DFT results

- Q³ α-cristobalite SiO2(101) surface (4.9 SiOH nm⁻²), band of the antisymmetric Si-O stretch of O bonded to two Si (one mode per cell) at the reacting site after the step O-SiMe3* + Si2Cl6 → O-Si(SiCl3)Cl2* + SiMe3Cl (earlier: SiMe3(NMe2) binds at O-H and loses NMe2 as HNMe2; SiCl3 = trichlorosilyl), 1.6 nm² cell: rev-vdW-DF2 (remark: not checked against measurements; the product may have lower forms) infrared intensity (per cell, field normal to the surface) 370 km/mol